Computed values

r2SCAN+rVV10 gives the (111) facet of tetragonal TiW<sub>7</sub> [P4/mmm] a γ<sub>surf</sub> of 4.18 J m⁻².

r2SCAN gives tetragonal Fe<sub>3</sub>Ni<sub>4</sub>H [I4mm] a B<sub>0</sub> of 197 GPa.